DFT results

## hambergite (Be2(BO3)(OH))
revPBE+D3 results
remark: of the electrons alone, at long wavelengths
index of refraction: 1.63
linear birefringence: 0.0859
observed: refractive index 1.5873 (hambergite, orthorhombic, at 589 nm, biaxial crystal), size of the birefringence 0.072 (hambergite, single crystal, at 589 nm)